Computed values

compound	case	method	remark	result
reaction Ti(N(CH3)2)2Cl2* + H* → Ti(N(CH3)2)2Cl* + HCl* on Al-terminated Al3Ti(110)	-	RPBE//rev-vdW-DF2	this method puts whole depositions too far uphill	reaction energy (each species adsorbed separately) 0.93 eV
Mg-substituted polar orthorhombic ZrO2 with Mg on 3.12% of cation sites and 1.56% of the O sites vacant to compensate it	film orientation (111), +2% biaxial strain, single quasi-random Zr31MgO63 supercell, lowest unconstrained path located for switching 32 formula units	DFT-LDA	not checked against measurements	switching barrier 9.3 meV per formula unit